According to ωB97M-V//ωB97X-D3(BJ), Ti(O)H2⁻(g) → TiH2(g) + O⁻(g) (remark: not checked against measurements; unsure, as CCSD(T) disagrees) has a dissociation energy at 0 K of 7.04 eV. At the ωB97M-V//ωB97X-D3(BJ) level, the gas-phase dissociation SiCl(OMe)⁺ → Si(OMe)⁺ + Cl (remark: not checked against measurements) shows a dissociation energy at 0 K of 1.62 eV. At the ωB97M-V//ωB97X-D3(BJ) level, loss of CO⁺ from gaseous IrBr(CO)3⁺ to leave neutral IrBr(CO)2 (remark: not checked against measurements) shows a dissociation energy at 0 K of 6.92 eV. According to ωB97M-V//ωB97X-D3(BJ), the gas-phase dissociation NbS2⁺ → NbS⁺ + S (remark: not checked against measurements; unsure, as CCSD(T) disagrees) has a dissociation energy at 0 K of 4.10 eV. At the ωB97M-V//ωB97X-D3(BJ) level, the gas-phase dissociation AlCl2(dmae)⁺ → AlCl2⁺ + dmae (dmae: 2-dimethylaminoethoxo) (remark: not checked against measurements) shows a dissociation energy at 0 K of 4.62 eV. According to ωB97M-V//ωB97X-D3(BJ), the gas-phase dissociation C2F⁻ → CF + C⁻ (parent molecule: fluoroethynyl radical) (remark: not checked against measurements) has a dissociation energy at 0 K of 7.08 eV. At the ωB97M-V//ωB97X-D3(BJ) level, ReBr5⁻(g) → ReBr4(g) + Br⁻(g) (remark: not checked against measurements; far from the other functionals) shows a dissociation energy at 0 K of 2.69 eV. At the ωB97M-V//ωB97X-D3(BJ) level, the gas-phase dissociation Ni(MeCp)(allyl)⁺ (rearranged) → Ni(allyl) + MeCp⁺ (remark: not checked against measurements; a ground state's spin is unsure) shows a dissociation energy at 0 K of 5.09 eV. At the ωB97M-V//ωB97X-D3(BJ) level, the gas-phase dissociation ZnMe(NSi2H6)⁺ → Zn(NSi2H6)⁺ + CH3 (remark: not checked against measurements) shows a dissociation energy at 0 K of 2.71 eV. At the ωB97M-V//ωB97X-D3(BJ) level, the RhO2⁻ + O dissociation channel of isolated RhO3⁻ (remark: not checked against measurements; the double hybrid and the other functionals disagree) shows a dissociation energy at 0 K of 3.91 eV. According to ωB97M-V//ωB97X-D3(BJ), the gas-phase dissociation Y(OMe)3⁺ → Y(OMe)2 + OCH3⁺ (rearranged) (remark: not checked against measurements) has a dissociation energy at 0 K of 3.21 eV. At the ωB97M-V//ωB97X-D3(BJ) level, the gas-phase dissociation Hf(OMe)4(PH3)⁺ (rearranged) → Hf(OMe)3(PH3) + OCH3⁺ (rearranged) (remark: not checked against measurements) shows a dissociation energy at 0 K of 4.59 eV. According to ωB97M-V//ωB97X-D3(BJ), the gas-phase dissociation BH(OEt)⁺ → B(OEt) + H⁺ (remark: not checked against measurements) has a dissociation energy at 0 K of 9.67 eV. At the ωB97M-V//ωB97X-D3(BJ) level, IrF2(OH)⁻(g) → IrF(OH)(g) + F⁻(g) (remark: not checked against measurements) shows a dissociation energy at 0 K of 2.68 eV. According to ωB97M-V//ωB97X-D3(BJ), the gas-phase dissociation WOCl3⁺ → WOCl2⁺ + Cl (remark: not checked against measurements) has a dissociation energy at 0 K of 4.37 eV. According to ωB97M-V//ωB97X-D3(BJ), AlO(OH)⁻(g) → Al(OH)(g) + O⁻(g) (remark: not checked against measurements) has a dissociation energy at 0 K of 3.88 eV. According to ωB97M-V//ωB97X-D3(BJ), the SbO2⁻ + F dissociation channel of isolated SbO2F⁻ (remark: not checked against measurements) has a dissociation energy at 0 K of 3.59 eV. At the ωB97M-V//ωB97X-D3(BJ) level, the gas-phase dissociation SiCpCl2⁺ → SiCl2⁺ + Cp (remark: not checked against measurements) shows a dissociation energy at 0 K of 4.37 eV. At the ωB97M-V//ωB97X-D3(BJ) level, the gas-phase dissociation InMe2(SiH3)⁺ → InMe2 + SiH3⁺ (remark: not checked against measurements) shows a dissociation energy at 0 K of 2.70 eV. At the ωB97M-V//ωB97X-D3(BJ) level, InCl2(OSiH3)⁻(g) → InCl(OSiH3)(g) + Cl⁻(g) (remark: not checked against measurements) shows a dissociation energy at 0 K of 2.52 eV. At the ωB97M-V//ωB97X-D3(BJ) level, the gas-phase dissociation GaCl2(NEtMe)⁺ → GaCl(NEtMe) + Cl⁺ (remark: not checked against measurements) shows a dissociation energy at 0 K of 9.08 eV. According to ωB97M-V//ωB97X-D3(BJ), the gas-phase dissociation Si(allyl)Cl3⁻ → SiCl3⁻ + allyl (remark: not checked against measurements) has a dissociation energy at 0 K of 0.69 eV. According to ωB97M-V//ωB97X-D3(BJ), the gas-phase dissociation Ta(SiMe3)Cl4⁻ → Ta(SiMe3)Cl3 + Cl⁻ (remark: not checked against measurements) has a dissociation energy at 0 K of 2.60 eV. At the ωB97M-V//ωB97X-D3(BJ) level, the gas-phase dissociation SiMe(vinyl)⁻ → SiMe + C2H3⁻ (remark: not checked against measurements) shows a dissociation energy at 0 K of 3.63 eV. At the ωB97M-V//ωB97X-D3(BJ) level, the gas-phase dissociation AlMe3(OMe2)⁺ → AlMe2(OMe2)⁺ + CH3 (remark: not checked against measurements) shows a dissociation energy at 0 K of 0.48 eV. At the ωB97M-V//ωB97X-D3(BJ) level, the gas-phase dissociation C6H5Br⁺ → Ph + Br⁺ (parent molecule: bromobenzene) (remark: not checked against measurements) shows a dissociation energy at 0 K of 6.34 eV. According to ωB97M-V//ωB97X-D3(BJ), the gas-phase dissociation CNMe⁺ → CN⁺ + CH3 (parent molecule: methyl isocyanide) (remark: not checked against measurements) has a dissociation energy at 0 K of 6.97 eV. According to ωB97M-V//ωB97X-D3(BJ), InHFCl⁻(g) → InFCl(g) + H⁻(g) (remark: not checked against measurements) has a dissociation energy at 0 K of 3.76 eV. At the ωB97M-V//ωB97X-D3(BJ) level, the gas-phase dissociation TeCl(OEt)⁻ → Te(OEt) + Cl⁻ (remark: not checked against measurements) shows a dissociation energy at 0 K of 1.10 eV. At the ωB97M-V//ωB97X-D3(BJ) level, the CF3CF2C(O)C(CF3)2⁻ + F dissociation channel of isolated C6F12O⁻ (parent molecule: perfluoro(2-methyl-3-pentanone)) (remark: not checked against measurements) shows a dissociation energy at 0 K of 1.93 eV. At the ωB97M-V//ωB97X-D3(BJ) level, the gas-phase dissociation GeH3(NEtMe)⁺ → GeH2(NEtMe) + H⁺ (remark: not checked against measurements) shows a dissociation energy at 0 K of 9.17 eV. At the ωB97M-V//ωB97X-D3(BJ) level, the gas-phase dissociation GeH2⁺ (in loosely held pieces) → GeH + H⁺ (remark: not checked against measurements) shows a dissociation energy at 0 K of 7.61 eV.